Computed values

In-site-doped In₂O₃ (Ia-3) with [Al]/([Al] + [In]) = 1.56% (4.8×10²⁰ cm⁻³), periodic supercell, dopant charge state q = 0, site next to 6 O, undoped r2SCAN cell parameters, site point group -3, SOC not included | r²SCAN (remark: not checked against measurements; another form is close in energy, and other methods may prefer it) | doping-induced valence band edge shift (aligned at the host cores) 0.010 eV | spectral weight retained by the valence band edge 97 % | Al character of the VBM 0.0 % | doping-induced conduction band edge shift (aligned at the host cores) 0.011 eV | spectral weight retained by the conduction band edge 100 % | Al contribution to the conduction band minimum 0.4 %
V_O+2H near the interface of a-SiO₂ on a-InGaZnO₄ (model 2), within non-crystalline InGaZnO₄, 3.2 Å from interface no. 1 | HSE (remark: one site in one model; the passivant doesn't stay bonded at the defect; the defect moves or rebonds away from this site; its depth differs with its charge) | total spin magnetic moment (q = +4) 0.00 μB
β-Si₃N₄(0001) surface with 6.0 NH₂ and 6.0 NH groups per nm², surface N atom (bonded to H and Si, and to C of the adsorbate; accepting an H bond from N, donating an H bond to N; level with the adsorbate-free surface's top heavy atom) beside reacted CH2 (turned into CH3 (with H from the slab, on N)), θ = 0.67 nm⁻² | r2SCAN on r2SCAN+rVV10 geometries (remark: other products may be lower) | ground-state partial charge on N from Bader analysis -1.60 e | Bader charge on core-ionised N, counting the hole's positive charge -1.38 e
organosilicate glass (SiCOH) with CH3/Si = 2/3 (Si₂₇C₁₈O₄₅H₅₄ model), one Ar atom, diffusion bottleneck in a single cell, its center 1.14 Å from the closest atom of the guest-free glass, closest contact d(Ar–H) = 2.66 Å | transition-state theory on r2SCAN+rVV10 (remark: not checked against measurements; the glass is a bond-switching model; uncertain by an order of magnitude or more; a real film may be far more permeable) | log10 P at 25 °C for that cell (dilute-gas permeability P in mol/(m·s·Pa)) -24.7 | log10 P at 200 °C for that cell (dilute-gas permeability P in mol/(m·s·Pa)) -20.7 | log10 P at 400 °C for that cell (dilute-gas permeability P in mol/(m·s·Pa)) -18.6